Computed values

Calculations on CAS2 in P-3c1 with r2SCAN shifted to the HSE06 gap yield an absorption threshold for vertical transitions at α = 1 μm⁻¹ of 7.44 eV, a calculated absorption onset relative to the band gap of 0.80 eV, an absorption threshold for vertical transitions at α = 10 μm⁻¹ of 8.34 eV, an α<sub>direct</sub> at λ = 589 nm of 0.00 per μm and a limiting efficiency of a 0.5-micrometre-thick solar cell based on the direct absorption spectrum of 0.0 %.
With r2SCAN+rVV10 shifted to the HSE06 gap, we obtain for Cs3SiS3 in C2/m an absorption threshold for vertical transitions at α = 1 μm⁻¹ of 3.65 eV, a calculated absorption onset relative to the band gap of 0.22 eV, an absorption threshold for vertical transitions at α = 10 μm⁻¹ of 4.29 eV, an α<sub>direct</sub> at λ = 589 nm of 0.00 per μm and a limiting efficiency of a 0.5-micrometre-thick solar cell based on the direct absorption spectrum of 0.6 %.
With r2SCAN+rVV10 shifted to the HSE06 gap, we obtain for C10H15N3O5 in P21 an absorption threshold for vertical transitions at α = 1 μm⁻¹ of 4.89 eV, a calculated absorption onset relative to the band gap of 0.16 eV, an absorption threshold for vertical transitions at α = 10 μm⁻¹ of 4.89 eV, an α<sub>direct</sub> at λ = 589 nm of 0.00 per μm and a limiting efficiency of a 0.5-micrometre-thick solar cell based on the direct absorption spectrum of 0.0 %.
Calculations on AlBCs<sub>2</sub>S<sub>4</sub> in Fddd with r2SCAN+rVV10 shifted to the HSE06 gap yield an absorption threshold for vertical transitions at α = 1 μm⁻¹ of 4.89 eV, a calculated absorption onset relative to the band gap of 0.66 eV, an absorption threshold for vertical transitions at α = 10 μm⁻¹ of 5.67 eV, an α<sub>direct</sub> at λ = 589 nm of 0.00 per μm and a limiting efficiency of a 0.5-micrometre-thick solar cell based on the direct absorption spectrum of 0.0 %.
With r2SCAN+U+rVV10 shifted to the HSE06 gap, we obtain for iron(III) fluoride in C2/m an absorption threshold for vertical transitions at α = 1 μm⁻¹ of 5.18 eV, a calculated absorption onset relative to the band gap of 0.05 eV, an absorption threshold for vertical transitions at α = 10 μm⁻¹ of 5.23 eV, an α<sub>direct</sub> at λ = 589 nm of 0.00 per μm and a limiting efficiency of a 0.5-micrometre-thick solar cell based on the direct absorption spectrum of 0.0 %.
Calculations on Ba<sub>4</sub>PbS<sub>5</sub> in I4 with r2SCAN shifted to the HSE06 gap + SOC yield an absorption threshold for vertical transitions at α = 1 μm⁻¹ of 3.12 eV, a calculated absorption onset relative to the band gap of 0.10 eV, an absorption threshold for vertical transitions at α = 10 μm⁻¹ of 3.12 eV, an α<sub>direct</sub> at λ = 589 nm of 0.00 per μm and a limiting efficiency of a 0.5-micrometre-thick solar cell based on the direct absorption spectrum of 3.2 %.
Calculations on BBr<sub>3</sub>Cs in Pnnm with r2SCAN+rVV10 shifted to the HSE06 gap yield an absorption threshold for vertical transitions at α = 1 μm⁻¹ of 5.42 eV, a calculated absorption onset relative to the band gap of 0.11 eV, an absorption threshold for vertical transitions at α = 10 μm⁻¹ of 5.71 eV, an α<sub>direct</sub> at λ = 589 nm of 0.00 per μm and a limiting efficiency of a 0.5-micrometre-thick solar cell based on the direct absorption spectrum of 0.0 %.
With r2SCAN shifted to the HSE06 gap, we obtain for CsNaO<sub>5</sub>Si<sub>2</sub> in Pna2<sub>1</sub> an absorption threshold for vertical transitions at α = 1 μm⁻¹ of 6.62 eV, a calculated absorption onset relative to the band gap of 0.28 eV, an absorption threshold for vertical transitions at α = 10 μm⁻¹ of 8.07 eV, an α<sub>direct</sub> at λ = 589 nm of 0.00 per μm and a limiting efficiency of a 0.5-micrometre-thick solar cell based on the direct absorption spectrum of 0.0 %.
Calculations on RbBa2PuBr8 in Pmmm with r2SCAN+rVV10 shifted to the HSE06 gap yield an absorption threshold for vertical transitions at α = 1 μm⁻¹ of 4.22 eV, a calculated absorption onset relative to the band gap of 1.23 eV, an absorption threshold for vertical transitions at α = 10 μm⁻¹ of 5.80 eV, an α<sub>direct</sub> at λ = 589 nm of 0.00 per μm and a limiting efficiency of a 0.5-micrometre-thick solar cell based on the direct absorption spectrum of 0.2 %.
Calculations on indium titanate in Pnma with r2SCAN shifted to the HSE06 gap yield an absorption threshold for vertical transitions at α = 1 μm⁻¹ of 3.89 eV, a calculated absorption onset relative to the band gap of 0.19 eV, an absorption threshold for vertical transitions at α = 10 μm⁻¹ of 4.80 eV, an α<sub>direct</sub> at λ = 589 nm of 0.00 per μm and a limiting efficiency of a 0.5-micrometre-thick solar cell based on the direct absorption spectrum of 0.2 %.
Calculations on Br<sub>2</sub>Cs<sub>3</sub>F<sub>6</sub>Sb in C2/m with r2SCAN shifted to the HSE06 gap yield an absorption threshold for vertical transitions at α = 1 μm⁻¹ of 5.80 eV, a calculated absorption onset relative to the band gap of 1.97 eV, an absorption threshold for vertical transitions at α = 10 μm⁻¹ of 6.74 eV, an α<sub>direct</sub> at λ = 589 nm of 0.00 per μm and a limiting efficiency of a 0.5-micrometre-thick solar cell based on the direct absorption spectrum of 0.0 %.
With r2SCAN+rVV10 shifted to the HSE06 gap, we obtain for C<sub>25</sub>H<sub>32</sub>F<sub>6</sub>NO<sub>2</sub>PRu in P1 an absorption threshold for vertical transitions at α = 1 μm⁻¹ of 4.33 eV, a calculated absorption onset relative to the band gap of 0.11 eV, an absorption threshold for vertical transitions at α = 10 μm⁻¹ of 4.42 eV, an α<sub>direct</sub> at λ = 589 nm of 0.00 per μm and a limiting efficiency of a 0.5-micrometre-thick solar cell based on the direct absorption spectrum of 0.0 %.
With r2SCAN+rVV10 shifted to the HSE06 gap, we obtain for CsKPuCl6 in P-31c an absorption threshold for vertical transitions at α = 1 μm⁻¹ of 3.74 eV, a calculated absorption onset relative to the band gap of 0.78 eV, an absorption threshold for vertical transitions at α = 10 μm⁻¹ of 4.13 eV, an α<sub>direct</sub> at λ = 589 nm of 0.00 per μm and a limiting efficiency of a 0.5-micrometre-thick solar cell based on the direct absorption spectrum of 1.2 %.
With r2SCAN+rVV10 shifted to the HSE06 gap, we obtain for C<sub>14</sub>H<sub>18</sub>BrNOS in P2<sub>1</sub> an absorption threshold for vertical transitions at α = 1 μm⁻¹ of 4.80 eV, a calculated absorption onset relative to the band gap of 0.12 eV, an absorption threshold for vertical transitions at α = 10 μm⁻¹ of 5.03 eV, an α<sub>direct</sub> at λ = 589 nm of 0.00 per μm and a limiting efficiency of a 0.5-micrometre-thick solar cell based on the direct absorption spectrum of 0.0 %.
Calculations on harmunite (calcium ferrite) with r2SCAN+U shifted to the HSE06 gap yield an absorption threshold for vertical transitions at α = 1 μm⁻¹ of 3.10 eV, a calculated absorption onset relative to the band gap of 0.32 eV, an absorption threshold for vertical transitions at α = 10 μm⁻¹ of 3.48 eV, an α<sub>direct</sub> at λ = 589 nm of 0.00 per μm and a limiting efficiency of a 0.5-micrometre-thick solar cell based on the direct absorption spectrum of 3.9 %.
Calculations on PtCOCl2 in P42/m with r2SCAN+rVV10 shifted to the HSE06 gap yield an absorption threshold for vertical transitions at α = 1 μm⁻¹ of 3.45 eV, a calculated absorption onset relative to the band gap of 0.63 eV, an absorption threshold for vertical transitions at α = 10 μm⁻¹ of 3.89 eV, an α<sub>direct</sub> at λ = 589 nm of 0.00 per μm and a limiting efficiency of a 0.5-micrometre-thick solar cell based on the direct absorption spectrum of 2.2 %.